We ran r2SCAN meta-GGA on ordered K0.5Na0.5GaO2 (space group I-4) and found that its bulk elastic modulus is 69 GPa.

We ran r2SCAN meta-GGA on the (20-21) surface of Mg5NbRh6 (space group P-3m1) and found that its γ_surf is 1.99 J/m2.

When Mn2Al3 (space group P4132) is calculated with r2SCAN meta-GGA, the density is 4.54 g cm⁻³, the energy above the convex hull of competing phases is 92 meV atom⁻¹, the E_coh per atom is 3.65 eV/atom and the DOS at the Fermi level is 0.42 per eV per atom.

We ran HSE06 hybrid DFT on ZnGeAsP (space group I212121) and found that its calculated direct band gap is 1.67 eV and its calculated E_gap with SO coupling is 1.58 eV.

We ran HSE06 hybrid DFT on Zn3TeS2 (space group I-4m2) and found that its calculated direct band gap is 2.23 eV and its calculated E_gap with SO coupling is 2.00 eV.

When YAlGeO5 (space group Pbam) is calculated with r2SCAN meta-GGA, the cell volume per atom is 10.6 Å³/atom.

We ran r2SCAN meta-GGA on Mg2IrAl (space group P63/mmc) and found that its density is 6.42 g cm⁻³, its energy above the convex hull of competing phases is -33 meV atom⁻¹, its E_coh per atom is 4.10 eV/atom and its DOS at the Fermi level is 0.54 per eV per atom.

When LaCoGe (space group P4/nmm) is calculated with r2SCAN meta-GGA, the ΔHf is -0.60 eV/atom.

When Na3MoCl6 (space group P-31c) is calculated with r2SCAN+U+rVV10, the modulus of rigidity is 9 GPa and the Young's modulus of elasticity is 24 GPa.

We ran HSE06 hybrid DFT on Mg4SiS6 (space group Cc) and found that its calculated direct band gap is 3.81 eV.

When TlHoTe2 (space group R-3m) (start: r²SCAN) is calculated with G0W0@r2SCAN (remark: 4f levels left out), the minimum direct gap from r²SCAN-based G₀W₀ is 2.47 eV and the r2SCAN-based G0W0 direct–fundamental gap difference is 0.98 eV.

When Ag2MoO4 (space group Fd-3m) is calculated with r2SCAN+rVV10, the ΔHf is -1.32 eV/atom. In the lab, Ag2MoO4 (Fd-3m) shows a formation enthalpy of -840.6 kJ/mol (298.15 K).

We ran HSE06 hybrid DFT on ZrNBr (space group R-3m) and found that its calculated bandgap energy is 2.36 eV.

We ran r2SCAN meta-GGA on a (001) slab of SrNb6O16 (space group Amm2) (remark: may be polar) and found that its γ_surf is 1.12 J/m2.

We ran HSE06 hybrid DFT on Ni2V4O9 (space group P-3c1) and found that its calculated bandgap energy is 0.55 eV.

When Ba3ZnO4 (space group Pnma) is calculated with HSE06 hybrid DFT, the cell volume per atom is 17.9 Å³/atom.